DFT results

Crystal	Space group	System	Theory	Result
FeK2GeTe4	I-42m	under uniaxial strain of +1% in the [001] direction, other dimensions fixed	WC	maximum atom-resolved spin moment 3.151 μB
ordered Mg0.75Cd0.25S0.25Se0.25Te0.5	Cm	-	r²SCAN	theoretical band gap 2.05 eV
Mg2Ni3Si	R-3m	-	SevenNet-l3i5 (machine-learned potential)	formation energy per atom -0.47 eV per atom
Lu4Te3SeS3	C2	-	r²SCAN	cell volume per atom 26.7 Å³ per atom